Calculated properties

1. Sr2GeAs4 [I-42d]: r2SCAN meta-GGA net magnetic moment μ 0.00 μB/atom
2. B7AsP6 [R3, rhombohedral]: r2SCAN meta-GGA net magnetic moment μ 0.00 μB/atom
3. RuCd2Cl6 [C2/m, monoclinic]: r2SCAN meta-GGA net magnetic moment μ 0.00 μB/atom
4. YLaSi2B2O10 [Pc, monoclinic]: HSE06 hybrid DFT net magnetic moment μ 0.00 μB/atom
5. Ba7Na2Si2S7 [P2_1/m, monoclinic]: r2SCANh net magnetic moment μ 0.00 μB/atom
6. V2Mg9O12 [C2/m, monoclinic]: r2SCAN+U (remark: the magnetic order is undecided) net magnetic moment μ 0.17 μB/atom
7. Al8Pt4LiCs [R-3m, rhombohedral]: r2SCAN meta-GGA net magnetic moment μ 0.00 μB/atom
8. Sc4VC4Br [R-3m]: r2SCAN meta-GGA net magnetic moment μ 0.00 μB/atom
9. MgCsTeBr [P2_1/c, monoclinic]: r2SCAN meta-GGA net magnetic moment μ 0.00 μB/atom
10. Ti6Ba2O13 [C2/m, monoclinic]: r2SCAN+U+rVV10 net magnetic moment μ 0.00 μB/atom
11. PdCs2I4 [P4/mmm, tetragonal]: r2SCAN+rVV10 net magnetic moment μ 0.00 μB/atom
12. Ca8Ni15O40P [Pm, monoclinic]: r2SCAN+U (remark: the magnetic order is undecided) net magnetic moment μ 0.00 μB/atom